Calculated properties

We ran transition-state theory on PBEsol with r2SCAN+rVV10's prefactor on an individual Ni atom on the (100) surface of Ag (remark: the same calculation in r2SCAN+rVV10 missed its lab check on barriers) and found that its rate per path of hopping in the easiest direction (25 °C) is 0.00021 s⁻¹, its rate per path of hopping in the easiest direction (100 °C) is 0.40 s⁻¹, its rate per path of hopping in the easiest direction (250 °C) is 2200 s⁻¹ and its rate per path of hopping in the easiest direction (400 °C) is 260000 s⁻¹.
When a single W adatom on one layer of pseudomorphic Pd on Cu(100) is calculated with transition-state theory on PBEsol (remark: not checked against measurements; the adatom is metastable, as it's lower once it enters or rearranges the surface; the adatom is partly embedded, or the surface buckles under it; probably depends on the cell's size; the added element's arrangement is assumed; the prefactor is assumed, and may be tenfold off), the rate per path of hopping in the easiest direction (25 °C) is 86000 s⁻¹, the rate per path of hopping in the easiest direction (100 °C) is 4.1e+06 s⁻¹, the rate per path of hopping in the easiest direction (250 °C) is 3.6e+08 s⁻¹ and the rate per path of hopping in the easiest direction (400 °C) is 4.6e+09 s⁻¹.
When a single Ag adatom on Pt(111) under 1.5% of biaxial tension is calculated with transition-state theory on PBEsol (remark: not checked against measurements), the rate per path of hopping in the easiest direction (25 °C) is 6.4e+09 s⁻¹, the rate per path of hopping in the easiest direction (100 °C) is 1.9e+10 s⁻¹ and the rate per path of hopping in the easiest direction (250 °C) is 7e+10 s⁻¹.
When a single B adatom on Ru(10-10) is calculated with transition-state theory on r2SCAN+rVV10 with PBEsol's prefactor (remark: this method missed its lab check on barriers; the slab's magnetism may be an artefact), the rate per path of hopping in the easiest direction (25 °C) is 0.71 s⁻¹, the rate per path of hopping in the easiest direction (100 °C) is 300 s⁻¹, the rate per path of hopping in the easiest direction (250 °C) is 300000 s⁻¹ and the rate per path of hopping in the easiest direction (400 °C) is 1.4e+07 s⁻¹.
When an individual Zn atom on the (100) surface of W is calculated with transition-state theory on r2SCAN+rVV10 (remark: this method missed its lab check on barriers; the slab's magnetism may be an artefact), the rate per path of hopping in the easiest direction (25 °C) is 0.20 s⁻¹, the rate per path of hopping in the easiest direction (100 °C) is 98 s⁻¹, the rate per path of hopping in the easiest direction (250 °C) is 110000 s⁻¹ and the rate per path of hopping in the easiest direction (400 °C) is 5.7e+06 s⁻¹.
When an isolated Ti adatom on strained Al(111) (in-plane εxx = εyy = −3%) is calculated with transition-state theory on RPBE with r2SCAN+rVV10's prefactor (remark: not checked against measurements; functionals disagree on its spin; only a scale, as the barrier is under 3 kT), the rate per path of hopping in the easiest direction (400 °C) is 2.9e+11 s⁻¹.